Calculated properties

crystal & symmetry & case & theory & result \\
\hline
BaCd$_{2}$Sb$_{2}$ & P$\bar{3}$m1 & (11$\bar{2}$0) face, 9.7 Å film & GGA-PBE & surface energy 0.4 J/m2 \\
Co$_{2}$CuPt & Pmmm & (110) face, 6.3 Å film & GGA-PBEsol & mean distance to the nearest neighbour 2.461 Å; distance between the film's outermost nuclei 4.295 Å; shortest distance between two atoms 2.377 Å \\
WMoSi4 & P21/m & neutral O interstitial, 24-atom cell & r²SCAN & largest shift of a host atom 0.302 Å \\
AlGa$_{3}$Se$_{2}$Te$_{2}$ & P3m1 & - & LDA & energy of formation -0.4 eV/atom \\
ordered BiCl$_{1.5}$I$_{1.5}$ & - & two-dimensional crystal & HSE06@PBE & calculated band gap 3.6 eV \\
FeSi-type AuBe & - & - & RPBE & density of states within about 0.2 eV of the Fermi level 0.223 states/eV per atom \\
cupric selenide & P4/nmm & two-dimensional crystal, 2 layers & PBEsol+D3(BJ)+SOC & work function 5.5 eV \\
Na6ZnGe2 & C2/m & (010) surface, 7.8 Å film & GGA-PBEsol & density of states within about 0.2 eV of the Fermi level 0.376 states/eV per atom \\